First-principles data

| compound | functional | remark | result |
|---|---|---|---|
| single Ir adatom at an A step (with a square microfacet) of fcc Co(111) | transition-state theory on RPBE | the same calculation in r2SCAN+rVV10 missed its lab check on barriers; only a scale, as the barrier is under 3 kT | hop frequency per pathway on the terrace at 250 °C 1.6e+11 s⁻¹; hop frequency per pathway on the terrace at 400 °C 2.8e+11 s⁻¹ |
| single Ta adatom at an A step (with a square microfacet) of Ni(111) | transition-state theory on RPBE | the same calculation in r2SCAN+rVV10 missed its lab check on barriers; the adatom is metastable, as it's lower once it enters or rearranges the surface | hop frequency per pathway on the terrace at 25 °C 7.6e+10 s⁻¹ |
| one adsorbed Al atom at an A-type step (square microfacet) of Al(111) with an alternating Al–Cu step edge | transition-state theory on RPBE with r2SCAN+rVV10's prefactor | the same calculation in r2SCAN+rVV10 missed its lab check on barriers; the added element's arrangement is assumed; only a scale, as the barrier is under 3 kT | hop frequency per pathway on the terrace at 25 °C 3.6e+11 s⁻¹; hop frequency per pathway on the terrace at 100 °C 5.6e+11 s⁻¹; hop frequency per pathway on the terrace at 250 °C 9.3e+11 s⁻¹; hop frequency per pathway on the terrace at 400 °C 1.2e+12 s⁻¹ |
| a single Au adatom at an A step (with a square microfacet) of Ti(0001) | transition-state theory on r2SCAN+rVV10 with PBEsol's prefactor | this method missed its lab check on barriers | hop frequency per pathway on the terrace at 25 °C 5.1e+10 s⁻¹ |
| single Zr adatom at an A step (with a square microfacet) of Os(0001) | transition-state theory on PBEsol with r2SCAN+rVV10's prefactor | the same calculation in r2SCAN+rVV10 missed its lab check on barriers | hop frequency per pathway on the terrace at 25 °C 800000 s⁻¹; hop frequency per pathway on the terrace at 100 °C 1.6e+07 s⁻¹; hop frequency per pathway on the terrace at 250 °C 5e+08 s⁻¹; hop frequency per pathway on the terrace at 400 °C 3.4e+09 s⁻¹ |
| single ruthenium adatom at a close-packed step of V(110) | transition-state theory on r2SCAN+rVV10 with PBEsol's prefactor | this method missed its lab check on barriers | hop frequency per pathway on the terrace at 25 °C 9.6e+06 s⁻¹; hop frequency per pathway on the terrace at 100 °C 1.1e+08 s⁻¹; hop frequency per pathway on the terrace at 250 °C 1.7e+09 s⁻¹; hop frequency per pathway on the terrace at 400 °C 8.1e+09 s⁻¹ |
| single niobium adatom at a close-packed step of W(110) | transition-state theory on r2SCAN+rVV10 | this method missed its lab check on barriers; the slab's magnetism may be an artefact | hop frequency per pathway on the terrace at 25 °C 14 s⁻¹; hop frequency per pathway on the terrace at 100 °C 2300 s⁻¹; hop frequency per pathway on the terrace at 250 °C 820000 s⁻¹; hop frequency per pathway on the terrace at 400 °C 2.1e+07 s⁻¹ |
| one Mn adatom at the triangular-microfaceted B step of the Ag(111) surface | transition-state theory on r2SCAN+rVV10 | this method missed its lab check on barriers; only a scale, as the barrier is under 3 kT | hop frequency per pathway on the terrace at 25 °C 3.1e+11 s⁻¹; hop frequency per pathway on the terrace at 100 °C 4.3e+11 s⁻¹; hop frequency per pathway on the terrace at 250 °C 6.3e+11 s⁻¹; hop frequency per pathway on the terrace at 400 °C 7.8e+11 s⁻¹ |